Calculated properties

Q: What does r2SCAN+rVV10 give for the reaction Ru(EtCp)2 → C14H17Ru* + H* (by C-H scission; Ru(EtCp)2 = bis(ethylcyclopentadienyl)ruthenium) at a full inhibitor layer of pentanenitrile (bound by BuCN → C5H8N* + ½ H2; 2.5 per nm²) on clean Ru(0001) (surface cell area 1.57 nm²) (remark: an unconfirmed saddle)?
A: The interatomic distance between the reacting carbon and hydrogen atoms at the transition state is 1.63 Å, the interatomic distance between the reacting hydrogen and ruthenium atoms at the transition state is 1.64 Å and the interatomic distance between the reacting carbon and ruthenium atoms at the transition state is 2.14 Å.

Task: estimate the r2SCAN+rVV10 result for the reaction HfCp(NMe2)3 → C11H22HfN3* + H* (by C-H scission; HfCp(NMe2)3 = (cyclopentadienyl)tris(dimethylamido)hafnium) at a full inhibitor layer of trimethylamine (bound by NMe3 → C3H8N* + ½ H2; 3.4 per nm²) on clean W(110) (surface cell area 1.48 nm²) (remark: the inhibitors move aside, over an unknown barrier).
Answer: interatomic distance between the reacting carbon and hydrogen atoms at the transition state 1.67 Å, interatomic distance between the reacting hydrogen and tungsten atoms at the transition state 2.31 Å and interatomic distance between the reacting carbon and tungsten atoms at the transition state 2.61 Å